Ba$_2$Ca$_2$P$_2$O [I4/mmm, no. 139]
functional: PET-OMAD-S (machine-learned potential)
lowest optical phonon at the zone centre (negative if imaginary): 68.51 cm⁻¹
mean lattice thermal conductivity at 300 K: 3.404 W/(m K)
lattice thermal conductivity across the c axis at 300 K: 4.080 W/(m K)
lattice thermal conductivity along the c axis at 300 K: 2.051 W/(m K)
mean lattice thermal conductivity at 300 K with a single isotope of each element: 3.427 W/(m K)

Rh$_3$Al$_5$ [Fmm2, no. 42]
functional: DFT (PBEsol)
lowest optical phonon at the zone centre (negative if imaginary): -52.72 cm⁻¹

Sc2RuAl [P4/mmm], at 1.5 GPa
functional: PET-OMat-S (machine-learned potential)
lowest optical phonon at the zone centre (negative if imaginary): 159.3 cm⁻¹

ZrNbSn$_2$Sb$_2$ [P4mm, no. 99], using the ZrNbGe$_2$Sb$_2$ cell parameters
functional: r2SCAN meta-GGA
lowest optical phonon at the zone centre (negative if imaginary): 98.68 cm⁻¹

Ca$_4$Zr$_3$PbO$_{12}$ [Im-3m, no. 229]
functional: r2SCAN meta-GGA
lowest optical phonon at the zone centre (negative if imaginary): -236.8 cm⁻¹
mean electronic relative permittivity: 4.263
long-wavelength refractive index (mean over directions): 2.065
birefringence (extraordinary less ordinary index): 0.000

VFe$_4$AlGe$_2$ [R-3m, no. 166]
functional: PET-OMat-S (machine-learned potential)
lowest optical phonon at the zone centre (negative if imaginary): 157.0 cm⁻¹

ordered Mg$_{0.2}$Zn$_{0.8}$Se$_{0.2}$Te$_{0.8}$ [Imm2, no. 44]
functional: MACE-MPA-0 (machine-learned potential)
lowest optical phonon at the zone centre (negative if imaginary): 39.87 cm⁻¹

Cu$_2$ZrBi$_2$ [P-3m1, no. 164]
functional: r2SCAN meta-GGA
lowest optical phonon at the zone centre (negative if imaginary): 57.34 cm⁻¹